First-principles data

| Formula | Symmetry | Case | Theory | Volume per atom [Å^3/atom] |
|---|---|---|---|---|
| Ru₂PtNi | Cmmm, orthorhombic | under biaxial strain of +0.8% in the (100) plane | DFT-LDA | 13 |